Computed values

| Crystal | System | Functional | Remark | Result |
|---|---|---|---|---|
| SiO₂(101) (α-cristobalite, single SiOH: 4.9 nm⁻²) | surface O atom (bonded to Si, and to W of the adsorbate; 0.4 Å below the adsorbate-free surface's top heavy atom) beside the adsorbed product of the step O-H* + WCl5 → O-WCl4* + HCl, adsorbate coverage of 0.61 per nm² | PBEsol ΔSCF on r2SCAN+rVV10 geometries | its lab check passed, but had no case like this; the product may have lower forms | core-level O 1s binding energy (from the vacuum level of the adsorbate-free surface, calibrated to one measured line) 538.69 eV; core-level O 1s binding-energy shift (relative to the substrate's own line) 0.75 eV |
| hydroxylated monoclinic HfO2(-111), with 2.3 terminal OH and 2.3 bridging OH per nm² | surface O atom (bonded to 3 Hf, and to Hf of the adsorbate; 1.3 Å below the adsorbate-free surface's top heavy atom) beside reacted Hf(NMe2)4 (split into C6H18HfN3 (on Hf and O) and C2H7N (with H from the slab, with no bond to the surface)), coverage 0.76 per nm² | r2SCAN ΔSCF on r2SCAN+rVV10 geometries | its lab check passed, but had no case like this; other products may be lower | core-level O 1s binding energy (from the vacuum level of the adsorbate-free surface, calibrated to one measured line) 535.14 eV; core-level O 1s binding-energy shift (relative to the substrate's own line) -0.06 eV; initial-state part of the O 1s shift (relative to the substrate's own line) -0.05 eV; final-state (screening) part of the O 1s shift (relative to the substrate's own line) -0.01 eV |
| amorphous Al2O3 with 7.2 OH per nm² | surface O atom (bonded to H and 3 Al; donating an H bond to O; 2.9 Å below the surface's top heavy atom) | PBEsol ΔSCF on r2SCAN+rVV10 geometries | one small patch, and a learned potential made the glass; the surface is metastable, as it has a lower form | core-level O 1s binding energy (from the vacuum level, calibrated to one measured line) 537.32 eV; core-level O 1s binding-energy shift (relative to the substrate's own line) 1.28 eV |